Crystal & Symmetry & Functional & Formation energy [eV atom⁻¹] \\
\hline
LiSbO$_3$ & Pnna, no. 52 & r²SCAN & -1.85 \\
CrMnSi4 & P6222 & r²SCAN & -0.17 \\
Mg$_{12}$SeS$_{22}$ & P3, no. 143 & HSE06 & -1.04 \\
TaBeB & I$\bar{4}$m2, no. 119 & r²SCAN & -0.68 \\
AgHgZnInS$_4$ & I$\bar{4}$, no. 82 & r²SCAN & -0.57 \\
AgCu$_4$Ta$_3$O$_{12}$ & P$\bar{1}$, no. 2 & r2SCAN+U & -1.98 \\
Ta2IrC & R-3m & r²SCAN & -0.59 \\
Ta$_2$H$_3$ & R$\bar{3}$c, no. 167 & r²SCAN & -0.08 \\
Be$_2$Sn$_2$As$_3$P & C2, no. 5 & r²SCAN & -0.26 \\
BaSr$_2$Ca$_2$Ge$_2$N$_6$ & C2/m, no. 12 & r²SCAN & -0.86 \\
Ba6Sn2NCl & P21/c & HSEsol & -1.04 \\
LiGaGe$_2$Si$_5$As$_2$ & P2$_1$/m, no. 11 & r2SCAN+rVV10 & -0.17 \\
Bi$_2$(SeO$_3$)$_2$(SeO$_4$) & C2/c, no. 15 & HSE06 & -0.91 \\
(NO)(PF$_5$)(PF$_6$) & P1, no. 1 & r2SCAN+rVV10 & -2.39 \\
Be$_2$GaC & R$\bar{3}$m, no. 166 & r²SCAN & -0.15 \\
chalcopyrite ZnGeSb2 & I-42d & HSE06 & -0.07 \\